First-principles data

[r2SCAN meta-GGA] C40 tungsten disilicide: mass per unit volume = 9.96 g/cc, energy above the lowest-energy combination of other phases = 72 meV/atom, atomisation energy per atom = 6.01 eV atom⁻¹ [lab value: density = 10.12 g/cm³ (CrSi2 type (C40), X-ray density)]
[r2SCAN meta-GGA] GdNi2Sn (Pmma): mass per unit volume = 9.01 g/cc, energy above the lowest-energy combination of other phases = 23 meV/atom, atomisation energy per atom = 4.63 eV atom⁻¹, DOS(EF) = 0.59 per eV per atom
[r2SCAN meta-GGA] La3NbO7 (Cmcm): mass per unit volume = 6.27 g/cc, energy above the lowest-energy combination of other phases = -33 meV/atom, atomisation energy per atom = 7.04 eV atom⁻¹
[r2SCAN meta-GGA] LiHf3Rh4 (P4/mmm): mass per unit volume = 12.25 g/cc, energy above the lowest-energy combination of other phases = 38 meV/atom, atomisation energy per atom = 6.14 eV atom⁻¹, DOS(EF) = 0.42 per eV per atom
[optB86b-vdW] tellurantimony (antimony telluride): mass per unit volume = 6.38 g/cc, energy above the lowest-energy combination of other phases = -31 meV/atom [lab value: density = 6.5 g/cm³ (rhombohedral)]
[r²SCAN+rVV10] NaSbP2S6 (P21): mass per unit volume = 2.92 g/cc, energy above the lowest-energy combination of other phases = 8 meV/atom, atomisation energy per atom = 3.48 eV atom⁻¹
[rev-vdW-DF2] 2H beta-gallium selenide: mass per unit volume = 4.91 g/cc, energy above the lowest-energy combination of other phases = -68 meV/atom [lab value: density = 5.03 g/cm³ (hexagonal)]
[r²SCAN+rVV10] ordered Mg0.75Cd0.25Te (P-43m): mass per unit volume = 4.29 g/cc, energy above the lowest-energy combination of other phases = 2 meV/atom, atomisation energy per atom = 3.00 eV atom⁻¹
[revTPSS] CoAl2 (Fd-3m): mass per unit volume = 4.81 g/cc, DOS(EF) = 0.49 per eV per atom
[r2SCAN meta-GGA] Y2Zr2N3 (C2/m): mass per unit volume = 6.16 g/cc, energy above the lowest-energy combination of other phases = 42 meV/atom, atomisation energy per atom = 6.53 eV atom⁻¹, DOS(EF) = 0.33 per eV per atom
[r2SCAN meta-GGA] LiGe2P3 (Cmc21): mass per unit volume = 3.30 g/cc, energy above the lowest-energy combination of other phases = 34 meV/atom, atomisation energy per atom = 3.47 eV atom⁻¹
[r2SCAN meta-GGA] Mg3TaIr4 (P4/mmm): mass per unit volume = 14.16 g/cc, energy above the lowest-energy combination of other phases = -30 meV/atom, atomisation energy per atom = 5.82 eV atom⁻¹, DOS(EF) = 0.22 per eV per atom
[DFT (PBEsol)] ErNiIn (P-62m): mass per unit volume = 9.96 g/cc, energy above the lowest-energy combination of other phases = 1 meV/atom, DOS(EF) = 0.87 per eV per atom
[r2SCAN meta-GGA] CaMg6Hf(BO3)6 (R-3): mass per unit volume = 3.34 g/cc, energy above the lowest-energy combination of other phases = 105 meV/atom, atomisation energy per atom = 6.22 eV atom⁻¹
[r2SCAN meta-GGA] ZrTiAl (P63/mmc): mass per unit volume = 4.95 g/cc, energy above the lowest-energy combination of other phases = 34 meV/atom, DOS(EF) = 0.93 per eV per atom
[r2SCAN meta-GGA] Sc5SeS5 (C2/m): mass per unit volume = 3.59 g/cc, energy above the lowest-energy combination of other phases = 21 meV/atom, atomisation energy per atom = 5.55 eV atom⁻¹, DOS(EF) = 0.34 per eV per atom
[r²SCAN+U] CaFeO(AsO4) (P-1): mass per unit volume = 4.29 g/cc, energy above the lowest-energy combination of other phases = 12 meV/atom
[r²SCAN+U] BaNiTeO6 (P312): mass per unit volume = 5.40 g/cc, energy above the lowest-energy combination of other phases = 14 meV/atom
[r²SCAN+D4] NbTe3 (Cmcm): mass per unit volume = 7.30 g/cc, energy above the lowest-energy combination of other phases = 22 meV/atom, DOS(EF) = 0.41 per eV per atom
[r²SCAN+rVV10] Ga2SbAs (I-42d): mass per unit volume = 5.51 g/cc, energy above the lowest-energy combination of other phases = 17 meV/atom, atomisation energy per atom = 3.29 eV atom⁻¹
[r2SCAN meta-GGA] SrSnTeO6 (P312): mass per unit volume = 5.43 g/cc, energy above the lowest-energy combination of other phases = -28 meV/atom, atomisation energy per atom = 4.67 eV atom⁻¹
[r²SCAN+rVV10] Pb5Bi2S8 (P-3m1): mass per unit volume = 7.24 g/cc, energy above the lowest-energy combination of other phases = 16 meV/atom, atomisation energy per atom = 3.60 eV atom⁻¹
[r2SCAN meta-GGA] Nb2Mo (I4/mmm): mass per unit volume = 9.11 g/cc, energy above the lowest-energy combination of other phases = -2 meV/atom, atomisation energy per atom = 6.26 eV atom⁻¹, DOS(EF) = 0.85 per eV per atom
[DFT (PBEsol)] TaNiAs (Pnma): mass per unit volume = 12.60 g/cc, energy above the lowest-energy combination of other phases = 11 meV/atom, DOS(EF) = 0.13 per eV per atom